First-principles data

amorphous SiO2 with 4.1 OH per nm², reaction O-H* + O-Sn(NMe2)3* → (O)2Sn(NMe2)2* + HNMe2 (later ligand exchange; following O-H* + Sn(NMe2)4 → O-Sn(NMe2)3* + HNMe2; the grafted Sn is bonded to one O of the surface), 1.45 nm² cell
functional: r²SCAN+rVV10
remark: one patch of a glass that a learned potential made
R(H-N) in the transition-state geometry, new bond: 1.11 Å
R(Sn-O) in the transition-state geometry, new bond: 3.06 Å
transition-state interatomic distance of the O–H bond broken in the reaction: 1.42 Å
transition-state interatomic distance of the Sn–N bond broken in the reaction: 2.17 Å
lower bound on ν<sub>imag</sub> at the transition state: 58 cm⁻¹

hydroxylated monoclinic ZrO2(001), with 7.5 bridging OH per nm², reaction O-H* + HfCp(NMe2)3 → O-Hf(C5H5)(NMe2)2* + HNMe2 (first ligand exchange), 1.07 nm² cell
functional: r²SCAN+rVV10
remark: crowded by its periodic images
saddle-point distance R(H···N) of the bond formed in the reaction: 1.47 Å
saddle-point distance R(Hf···O) of the bond formed in the reaction: 2.36 Å
saddle-point distance R(O···H) of the bond broken in the reaction: 1.11 Å
saddle-point distance R(Hf···N) of the bond broken in the reaction: 2.19 Å
lower bound on the magnitude of the TS imaginary frequency: 245 cm⁻¹

(0001) surface of β-Si<sub>3</sub>N<sub>4</sub> covered by 6.0 NH<sub>2</sub> and 6.0 NH per nm², reaction N-H* + SiH(NMe2)3 → N-SiH(NMe2)2* + HNMe2 (first ligand exchange), surface cell area 1.50 nm²
functional: r²SCAN+rVV10
R(H-N) in the transition-state geometry, new bond: 1.24 Å
R(Si-N) in the transition-state geometry, new bond: 2.12 Å
transition-state interatomic distance of the N–H bond broken in the reaction: 1.36 Å
transition-state interatomic distance of the Si–N bond broken in the reaction: 1.90 Å
lower bound on ν<sub>imag</sub> at the transition state: 1140 cm⁻¹

hydroxylated m-HfO<sub>2</sub>(-111) (2.3 terminal OH nm⁻², 2.3 bridging OH nm⁻²), reaction O-H* + Hf(NEt2)4 → O-Hf(NEt2)3* + HNEt2 (first ligand exchange), surface cell area 1.31 nm²
functional: r²SCAN+rVV10
remark: crowded by its periodic images
R(H-N) in the transition-state geometry, new bond: 1.41 Å
R(Hf-O) in the transition-state geometry, new bond: 2.25 Å
transition-state interatomic distance of the O–H bond broken in the reaction: 1.13 Å
transition-state interatomic distance of the Hf–N bond broken in the reaction: 2.16 Å
lower bound on ν<sub>imag</sub> at the transition state: 276 cm⁻¹